First-principles data

one Ir atom on a free-standing octahedral (1T) TiS₂ monolayer missing one S atom from the upper face and a nearest S atom from the lower face (at the site where it adsorbs) was studied in r2SCAN+rVV10 (remark: the spin state depends on the k-mesh), where its Hirshfeld magnetic moment of Ir equals 0.00 μB and its total magnetisation equals 0 μB.
one iridium atom on an unsupported 1H-NbS₂ monolayer with a pair of sulfur vacancies stacked directly above one another in the two faces (at the transition state for crossing the sheet) was studied in rev-vdW-DF2 (remark: the spin state depends on the k-mesh), where its Hirshfeld magnetic moment of Ir equals 0.00 μB and its total magnetisation equals 0 μB.
one Ir atom on free-standing graphene with a divacancy rebuilt as three pentagons and three heptagons (at the transition state for passing through) was studied in r2SCAN+rVV10 (remark: the spin state depends on the k-mesh), where its Hirshfeld magnetic moment of Ir equals 0.07 μB and its total magnetisation equals 0.96 μB.